First-principles data

With ωB97M-V/SMD//B3LYP-D4, we obtain for the cleavage of the Si–Si bond in the Si cluster model SiH2F-SiH3 by aqueous NH2O⁻ (3 extra explicit H2O, [etchant] = 1 M, associative pathway) (remark: this method missed its lab check; no saddle was found, so a constrained structure stands in for it) a Gibbs energy of the first transition state relative to the separated reactants (Si-O forms, 25 °C) of 28.1 kJ/mol.